Task: estimate the r2SCAN with the coupling to phonons result for ScZr2N3 in Immm (spin-orbit: if heavy).
Answer: Sommerfeld constant from r2SCAN with any spin-orbit coupling correction included 5.38 mJ/(mol K²)

Task: estimate the r2SCAN with the coupling to phonons result for AlCMo2 MAX phase.
Answer: Sommerfeld constant from r2SCAN with any spin-orbit coupling correction included 5.55 mJ/(mol K²)

Q: What does r2SCAN with the coupling to phonons give for As3Pr4Se in Cmmm, orthorhombic?
A: The Sommerfeld constant from r2SCAN with any spin-orbit coupling correction included is 5.20 mJ/(mol K²).

Q: What does r2SCAN with the coupling to phonons give for YCoSi2 in Cmcm?
A: The Sommerfeld constant from r2SCAN with any spin-orbit coupling correction included is 5.92 mJ/(mol K²).